First-principles data

| formula | case | method | remark | electronic dielectric constant along a | ε∞ along b | cc component of the high-frequency dielectric tensor ε∞ |
|---|---|---|---|---|---|---|
| anatase-based superlattice with TiO2 and GeO2 layers parallel to the (001) plane | repeat unit of 5 then 1 cation planes, zero applied stress, space group I-4m2, ideal anatase parent-cell axes, a ≤ b | LDA | the same calculation in PBEsol on the r2SCAN+rVV10 structure missed its lab check | 6.35 | 6.35 | 5.94 |